DFT results

Within r²SCAN, a (11-20) film of PtB (about 9 Å thick, with Ag for the outermost Pt) is found to have a work function of 3.92 eV.
WMo3P6SbAs (space group Cm) was studied in GGA-PBEsol, where its computed band gap equals 0.00 eV.